compound	case	method	remark	energy of reaction for passivation, with the atomic chemical potential fixed by H2 molecules and EF at the centre of the Si0.25Ge0.75 band gap (negative if energy is released) [eV]
a Ge dangling bond (backed by two Ge and one Si) with added H near the interface of SiO2 on relaxed Si0.25Ge0.75(001)	0.5 Å into the Si0.25Ge0.75 from interface 2	r2SCAN	one site in one model; a lower structure may be missing; the same calculation in HSE06 missed its lab check	-0.77